Simulation summary

## SnSr2O2S2 in No. 12, (010) surface, 9.5 Å thick film
MACE-MPA-0 (machine-learned potential) results
surface energy: 0.73 J/m2